Simulation summary

[the study of a defect (r²SCAN, against HSE06's band edges)] MgB9N (R-3m), Fe on B's site: energy of formation of the defect with the Fermi energy at the gap centre, in the growth limit that favours it = 4.69 eV, E_form (lowest-energy defect site, midgap EF, growth conditions favouring the defect) = 4.69 eV
[the study of a defect (r²SCAN, against HSE06's band edges)] rankinite (tricalcium disilicate), interstitial S: energy of formation of the defect with the Fermi energy at the gap centre, in the growth limit that favours it = 2.69 eV, interstitial formation energy at mid-gap (elemental reference) = 2.34 eV
[the study of a defect (r²SCAN, against HSE06's band edges)] Cs3As5O9 (P31m), substitutional Ge on the As site: energy of formation of the defect with the Fermi energy at the gap centre, in the growth limit that favours it = 0.85 eV
[the study of a defect (r²SCAN+rVV10, against HSE06's band edges)] SnGa4Sb2Te (I-42m), interstitial O: energy of formation of the defect with the Fermi energy at the gap centre, in the growth limit that favours it = 1.86 eV, interstitial formation energy at mid-gap (elemental reference) = -1.73 eV
[the study of a defect (r²SCAN, against HSE06's band edges)] GaAlSb2 (R3m), Mg on Ga's site: energy of formation of the defect with the Fermi energy at the gap centre, in the growth limit that favours it = 0.38 eV, E_form (lowest-energy defect site, midgap EF, growth conditions favouring the defect) = 0.38 eV
[the study of a defect (r²SCAN, against HSE06's band edges)] Sn7TiO16 (Immm), substitutional Cu on the Sn site: energy of formation of the defect with the Fermi energy at the gap centre, in the growth limit that favours it = 2.30 eV
[the study of a defect (r²SCAN, against HSE06's band edges)] ordered Mg0.4Cd0.2Zn0.4S (I-4m2), S vacancy defect: energy of formation of the defect with the Fermi energy at the gap centre, in the growth limit that favours it = 1.67 eV
[the study of a defect (r²SCAN+rVV10, against HSE06's band edges)] ordered Mg0.5Zn0.5Se (Pmn21), substitutional Ge on the Se site: energy of formation of the defect with the Fermi energy at the gap centre, in the growth limit that favours it = 2.63 eV, E_form (lowest-energy defect site, midgap EF, growth conditions favouring the defect) = 2.63 eV
[the study of a defect (r²SCAN, against HSE06's band edges)] monoclinic Cu2SiS3 (Cc), substitutional As on the S site: energy of formation of the defect with the Fermi energy at the gap centre, in the growth limit that favours it = 0.94 eV
[the study of a defect (r²SCAN+rVV10, against HSE06's band edges)] zinc blende indium arsenide, interstitial Ag: energy of formation of the defect with the Fermi energy at the gap centre, in the growth limit that favours it = 0.90 eV, interstitial formation energy at mid-gap (elemental reference) = 0.90 eV
[the study of a defect (r²SCAN, against HSE06's band edges)] ZnBeGe2N4 (I-4), Au on Ge's site: energy of formation of the defect with the Fermi energy at the gap centre, in the growth limit that favours it = 6.66 eV, E_form (lowest-energy defect site, midgap EF, growth conditions favouring the defect) = 6.66 eV
[the study of a defect (r²SCAN, against HSE06's band edges)] chalcopyrite cadmium germanium arsenide, interstitial O: energy of formation of the defect with the Fermi energy at the gap centre, in the growth limit that favours it = 1.32 eV, interstitial formation energy at mid-gap (elemental reference) = -1.32 eV
[the study of a defect (r²SCAN, against HSE06's band edges)] Al4Y4O11 (P1), substitutional Sr on the Y site: energy of formation of the defect with the Fermi energy at the gap centre, in the growth limit that favours it = -0.55 eV
[the study of a defect (r²SCAN, against HSE06's band edges)] HgCuAgGeTe4 (I-4), interstitial Pd: energy of formation of the defect with the Fermi energy at the gap centre, in the growth limit that favours it = 1.17 eV, interstitial formation energy at mid-gap (elemental reference) = 0.30 eV
[the study of a defect (r²SCAN+rVV10, against HSE06's band edges)] 3R-MoSe2 (R3m), Nb on Mo's site: energy of formation of the defect with the Fermi energy at the gap centre, in the growth limit that favours it = -0.30 eV, E_form (lowest-energy defect site, midgap EF, growth conditions favouring the defect) = -0.30 eV
[the study of a defect (r²SCAN, against HSE06's band edges)] Mg3HgS4 (P-43m), N on S's site: energy of formation of the defect with the Fermi energy at the gap centre, in the growth limit that favours it = 3.73 eV
[the study of a defect (r²SCAN, against HSE06's band edges, with one trapped carrier's self-interaction removed)] Be2GeSiN4 (I-4), Sb on Ge's site: energy of formation of the defect with the Fermi energy at the gap centre, in the growth limit that favours it = 2.74 eV
[the study of a defect (r²SCAN+rVV10, against HSE06's band edges)] ordered Hg0.25Cd0.75S (P-43m), interstitial Ag: energy of formation of the defect with the Fermi energy at the gap centre, in the growth limit that favours it = 0.58 eV, interstitial formation energy at mid-gap (elemental reference) = 0.58 eV
[the study of a defect (r²SCAN+rVV10, against HSE06's band edges)] In3Hg2Ag3Te8 (P-4), Ag self-interstitial: energy of formation of the defect with the Fermi energy at the gap centre, in the growth limit that favours it = 0.43 eV, interstitial formation energy at mid-gap (elemental reference) = 0.43 eV
[the study of a defect (r²SCAN, against HSE06's band edges)] calcium fluoride (Pnma), interstitial O: energy of formation of the defect with the Fermi energy at the gap centre, in the growth limit that favours it = 3.62 eV, interstitial formation energy at mid-gap (elemental reference) = 2.52 eV
[the study of a defect (r²SCAN, against HSE06's band edges)] Ta3Bi7O18 (C2/m), substitutional Mo on the Ta site: energy of formation of the defect with the Fermi energy at the gap centre, in the growth limit that favours it = 0.19 eV
[the study of a defect (r²SCAN, against HSE06's band edges, with one trapped carrier's self-interaction removed)] Hf7TiO16 (P-1), Er on Ti's site: energy of formation of the defect with the Fermi energy at the gap centre, in the growth limit that favours it = -0.01 eV
[the study of a defect (r²SCAN, against HSE06's band edges)] beta-silicon triboride, interstitial Ga: energy of formation of the defect with the Fermi energy at the gap centre, in the growth limit that favours it = 2.65 eV, interstitial formation energy at mid-gap (elemental reference) = 2.65 eV
[the study of a defect (r²SCAN, against HSE06's band edges)] ordered LiTa0.5Nb0.5O3 (R3), substitutional Ti on the Ta site: energy of formation of the defect with the Fermi energy at the gap centre, in the growth limit that favours it = 0.42 eV
[the study of a defect (r²SCAN, against HSE06's band edges)] zirconium tungstate (P213), interstitial Ag: energy of formation of the defect with the Fermi energy at the gap centre, in the growth limit that favours it = 0.59 eV, mid-gap formation enthalpy ΔHf of the Ag interstitial (Δμ_Ag = 0 relative to the element) = 0.59 eV
[the study of a defect (r²SCAN, against HSE06's band edges, with one trapped carrier's self-interaction removed)] layered perovskite strontium orthotitanate, substitutional K on the Sr site: energy of formation of the defect with the Fermi energy at the gap centre, in the growth limit that favours it = 0.57 eV, E_form (lowest-energy defect site, midgap EF, growth conditions favouring the defect) = 0.57 eV
[the study of a defect (r²SCAN, against HSE06's band edges)] 8H-silicon carbide, substitutional Rh on the Si site: energy of formation of the defect with the Fermi energy at the gap centre, in the growth limit that favours it = 4.47 eV
[the study of a defect (r²SCAN, against HSE06's band edges)] SnIn2ZnO6 (R3), substitutional Fe on the Sn site: energy of formation of the defect with the Fermi energy at the gap centre, in the growth limit that favours it = 0.57 eV
[the study of a defect (r²SCAN, against HSE06's band edges, with one trapped carrier's self-interaction removed)] monoclinic HfO2 (P21/c), Mg on Hf's site: energy of formation of the defect with the Fermi energy at the gap centre, in the growth limit that favours it = 0.05 eV
[the study of a defect (r²SCAN+rVV10, against HSE06's band edges)] ordered In0.875Al0.125As (F-43m), substitutional Mg on the Al site: energy of formation of the defect with the Fermi energy at the gap centre, in the growth limit that favours it = 0.30 eV, E_form (lowest-energy defect site, midgap EF, growth conditions favouring the defect) = 0.30 eV
[the study of a defect (r²SCAN+rVV10, against HSE06's band edges)] SnBeCu2Se4 (I-4), interstitial H: energy of formation of the defect with the Fermi energy at the gap centre, in the growth limit that favours it = 1.71 eV
[the study of a defect (r²SCAN, against HSE06's band edges)] wurtzstannite HgCu2GeS4, interstitial Cl: energy of formation of the defect with the Fermi energy at the gap centre, in the growth limit that favours it = 3.07 eV, interstitial formation energy at mid-gap (elemental reference) = 1.65 eV